| compound | symmetry | case | functional | remark | result | experimental value |
|---|---|---|---|---|---|---|
| ZrTiGe2O8 | Cm | - | HLE17 | - | computed maximum gap around the Fermi energy 3.067 eV; computed energy separation between the highest filled and lowest empty states 3.067 eV | - |
| monoclinic In2STe2 | Cm, No. 8 | neutral In vacancy defect (Vac_In), 35-atom supercell | r²SCAN | doubtful: the cell, or its vacuum, may be too small for this result | computed maximum gap around the Fermi energy 1.194 eV; computed energy separation between the highest filled and lowest empty states 0.161 eV | - |
| hexagonal InGaO3 | P63/mmc, No. 194 | substitutional Ir impurity at the Ga site (Ir_Ga), 1 of 6 replaced | HSE06 | doubtful: the moment doesn't fit the electron count, so bands are partly filled on this k-mesh | computed maximum gap around the Fermi energy 0.799 eV; computed energy separation between the highest filled and lowest empty states 0.000 eV; total spin moment per cell 1 μ_B; highest spin magnetic moment among all atomic sites 0.718 μ_B | undoped InGaO3 (β-Ga2O3 type, C2/m): band gap = 3.3 eV (approximate) |
| tetragonal ordered Mg0.5Zn0.5S | I-42d, No. 122 | - | LDA | - | computed maximum gap around the Fermi energy 2.713 eV; computed energy separation between the highest filled and lowest empty states 2.713 eV | - |